Calculated properties

ZrW in R-3m, no. 166
functional: r²SCAN
density: 11.81 g/cm³
energy relative to competing phases: 91 meV per atom
cohesive energy per atom: 6.84 eV atom⁻¹
DOS at the Fermi level: 0.83 per eV per atom

CuGaAl2O5 in Pmn2_1, no. 31
functional: r²SCAN
net spin moment: 0.00 μB/atom

Cs2ZnMn2TeF6 in C2221
functional: HSE
mean altermagnetic spin-splitting energy calculated with the HSE06 hybrid functional: 0.082 eV

Ba2ZnZrS5 in I4/mmm
functional: r²SCAN
heat of formation: -1.77 eV atom⁻¹

O1-NiO2 in P-3m1
functional: r2SCAN+U
density: 4.89 g/cm³

CoTe in P63/mmc
functional: r²SCAN
B0: 81 GPa

Fe4Al2GeSi in P4/mmm
functional: r²SCAN
modulus of rigidity: 132 GPa
Young's modulus: 331 GPa

Pd6Sn2Ge in Pnma, no. 62
functional: r²SCAN
net spin moment: 0.00 μB/atom

Li6LaAs3 in R3m
functional: r2SCANh
net spin moment: 0.00 μB/atom

YMnC in Pnma, no. 62
functional: GGA-PBEsol
density: 5.78 g/cm³
energy relative to competing phases: 142 meV per atom
DOS at the Fermi level: 0.32 per eV per atom

LiBr in F-43m
functional: derived from the RPA on a second structure type (on r2SCAN's orbitals)
absolute value of the energy difference with respect to the NaCl-type structure in the random-phase approximation: 3 meV per atom

BiRuO4 in Pna2_1, no. 33
functional: r²SCAN
site magnetic moment (max.): 1.35 Bohr magnetons
saturation magnetisation μ_0M_s: 0.00 T
energy of the lowest non-ferromagnetic order relative to the ferromagnetic state: -164 meV per magnetic atom

Li3RuO4 in P2/c
functional: r²SCAN
density: 4.35 g/cm³
energy relative to competing phases: -23 meV per atom
cohesive energy per atom: 4.61 eV atom⁻¹

V3CoNi2Si3 in Amm2, (140) surface
functional: r²SCAN
surface energy per unit area: 2.49 J/m2

Mg6ZnFe17O31N in P1, no. 1
functional: r²SCAN
modulus of rigidity: 75 GPa
Young's modulus: 197 GPa

TlPbOF in Pbcm, no. 57
functional: r2SCAN+rVV10
volume per atom: 19.8 Å³/atom

Tl5Te2I in I4/mcm, (001) surface
functional: r2SCAN+rVV10
surface energy per unit area: 0.27 J/m2

CaLaThB3N6 in P-1, no. 2
functional: an optimally tuned hybrid (PBE-based)
optimally tuned short-range exact-exchange fraction: 19.2 %
Wannier spread Ω of the orbital used for tuning: 2.18 Å²

SrNiN in Pnma, no. 62, double counting: following, bands: pbesol, kelvin: 600
functional: PBEsol+DMFT at 600 K, paramagnetic
paramagnetic DMFT band gap: 0.0 eV
Sommerfeld constant per formula unit calculated within DMFT: 6.0 mJ/(mol K²)
largest long-time local moment (z component, paramagnetic DMFT): 0.23 Bohr magnetons
maximum root-mean-square z component of the instantaneous local moment in DMFT: 1.03 Bohr magnetons

ZrTaN3 in Pnma, no. 62, (100) slab
functional: r²SCAN
ionisation energy: 5.60 eV

Ni3SnTe4 in P-3m1
functional: r2SCAN+rVV10
volume per atom: 21.4 Å³/atom

GdLuY2RuBr5 in P1, no. 1
functional: r²SCAN
volume per atom: 30.0 Å³/atom

Mn2Co3Ge in R-3m
functional: r²SCAN
net spin moment: 2.14 μB/atom

BaRuF6 in R-3, no. 148
functional: r²SCAN
remark: the magnetic order is undecided
site magnetic moment (max.): 1.16 Bohr magnetons
saturation magnetisation μ_0M_s: 0.20 T
energy of the lowest non-ferromagnetic order relative to the ferromagnetic state: 0.0 meV per magnetic atom